We ran hybrid DFT (HSE06) on Be2Sn2P3Bi (space group C2, #5) and found that its average distance from the Bi site to its 2 nearest neighbors is 2.492 Å.